DFT results

Si(100)-p(2×2), bare, with buckled dimers, reaction H2O → OH* + H* (dissociative adsorption), simulation box cross-sectional area: 1.18 nm2 / r2SCAN+rVV10 (remark: the path was followed in a higher electronic state) / d_H–Si (newly formed bond, final state) 1.49 Å / d_O–Si (newly formed bond, final state) 1.66 Å